crystal, system, functional, remark, C_Q(¹⁷O) [MHz]
amorphous In-Zn oxide (In:Zn = 1:2), "O atom (bonded to 2 In and 2 Zn at 2.00 to 2.22 Å) (the higher in coupling of 2 such), defect-free, quenched sample 7", r²SCAN with semicore states, such values missed their lab check; a learned potential made the glass, 2.63